hybrid DFT (HSE06) gives an As dangling bond (backed by one As, one Ga and one In) with added SH near the interface of Al₂O₃ on As-terminated In₀.₅Ga₀.₅As(001) (interface 2: In₀.₅Ga₀.₅As(001)/Al₂O₃, lower In₀.₅Ga₀.₅As face, As termination, 1.3 Å into In₀.₅Ga₀.₅As) (remark: one site in one model; shallow levels aren't counted; a lower structure may be missing; the passivant also bonds to other atoms; a nearby site is lower; a lower state of another sort isn't counted) a thermodynamically stable charge state for all Fermi levels in the In₀.₅Ga₀.₅As gap of 0.00 e.